Calculated properties

CaRuSiO$_5$ [No. 15] | DFT-r2SCAN | shear modulus 41 GPa | Young's modulus of elasticity 113 GPa
MnFe3In4O12 [P21/m] | r²SCAN+U+rVV10 | shear modulus 74 GPa | Young's modulus of elasticity 197 GPa
quadruple perovskite CaCu$_3$Fe$_4$O$_{12}$ [No. 204] | r²SCAN+U | shear modulus 96 GPa | Young's modulus of elasticity 248 GPa
CuCo2O4 [Imma] | r²SCAN+U | shear modulus 76 GPa | Young's modulus of elasticity 204 GPa
SrCaAu$_2$As$_2$ [No. 51] | r²SCAN+rVV10 | shear modulus 35 GPa | Young's modulus of elasticity 90 GPa
MnPt$_2$ [No. 123] | DFT-r2SCAN | shear modulus 90 GPa | Young's modulus of elasticity 236 GPa
MnFe$_2$Zn [No. 123] | DFT-r2SCAN | shear modulus 63 GPa | Young's modulus of elasticity 165 GPa
LiMnTaS$_3$ [No. 156] | DFT-r2SCAN | shear modulus 41 GPa | Young's modulus of elasticity 104 GPa
Hf4CrC3P2 [P-3m1] | DFT-r2SCAN | shear modulus 144 GPa | Young's modulus of elasticity 345 GPa
cubic perovskite BaMoO$_3$ | DFT-r2SCAN | shear modulus 96 GPa | Young's modulus of elasticity 245 GPa [observed: shear modulus 94 GPa (cubic perovskite)]
TcNi$_2$B$_2$ [No. 12] | DFT-r2SCAN | shear modulus 127 GPa | Young's modulus of elasticity 332 GPa
Mo(NH$_3$)$_4$O(OH)·2H$_2$O [No. 8] | r²SCAN+rVV10 | shear modulus 12 GPa | Young's modulus of elasticity 31 GPa
NbVS4 [Pmmn] | r²SCAN+rVV10 | shear modulus 30 GPa | Young's modulus of elasticity 74 GPa
B2 cobalt aluminide | DFT-r2SCAN | shear modulus 137 GPa | Young's modulus of elasticity 327 GPa [observed: Young's modulus 300 GPa (B2, 250 K)]
beryllium aluminate [No. 227] | DFT-r2SCAN | shear modulus 167 GPa | Young's modulus of elasticity 402 GPa [observed: BeAl2O4 (chrysoberyl): shear modulus 160 GPa (single crystal, 298 K, isotropic aggregate value); BeAl2O4 (Pnma): Young's modulus 446 GPa]
CuCo2O3 [R3m] | r²SCAN+U | shear modulus 55 GPa | Young's modulus of elasticity 146 GPa
Sr3MnO4 [Pca21] | DFT-r2SCAN | shear modulus 50 GPa | Young's modulus of elasticity 126 GPa
YThCo$_2$Sn$_2$ [No. 129] | DFT-r2SCAN | shear modulus 41 GPa | Young's modulus of elasticity 105 GPa
GdMoO$_5$ [No. 14] | DFT-r2SCAN | shear modulus 29 GPa | Young's modulus of elasticity 77 GPa
YNi$_3$Al$_4$O$_{12}$ [No. 204] | DFT-r2SCAN | shear modulus 145 GPa | Young's modulus of elasticity 361 GPa
L-antimony(III) oxyfluoride | DFT-r2SCAN | shear modulus 8 GPa | Young's modulus of elasticity 21 GPa
Hg2 Sc1 Sn1 [P4/mmm] | r²SCAN+rVV10 | shear modulus 30 GPa | Young's modulus of elasticity 79 GPa
Hf$_3$Nb$_2$Fe$_5$Sb$_5$ [No. 44] | DFT-r2SCAN | shear modulus 79 GPa | Young's modulus of elasticity 199 GPa
LaAsS [No. 62] | r²SCAN+rVV10 | shear modulus 50 GPa | Young's modulus of elasticity 124 GPa
ZrSnS$_3$ [No. 62] | DFT-r2SCAN | shear modulus 16 GPa | Young's modulus of elasticity 40 GPa
O4 Os1 Rb1 [I4₁/a] | DFT-r2SCAN | shear modulus 9 GPa | Young's modulus of elasticity 24 GPa
NaSrAuHgAs$_2$ [No. 156] | r²SCAN+rVV10 | shear modulus 30 GPa | Young's modulus of elasticity 75 GPa
Sb$_2$Si$_3$S$_6$ [No. 2] | r²SCAN+rVV10 | shear modulus 10 GPa | Young's modulus of elasticity 26 GPa
Zr$_8$MnRu$_3$O$_2$ [No. 166] | DFT-r2SCAN | shear modulus 75 GPa | Young's modulus of elasticity 196 GPa
NaMoAsS [No. 160] | r²SCAN+rVV10 | shear modulus 50 GPa | Young's modulus of elasticity 124 GPa
Ag$_2$CdSiSeS$_3$ [No. 8] | DFT-r2SCAN | shear modulus 16 GPa | Young's modulus of elasticity 45 GPa
Ti$_4$Fe$_4$Rh$_3$Sn$_4$ [No. 215] | DFT-r2SCAN | shear modulus 66 GPa | Young's modulus of elasticity 173 GPa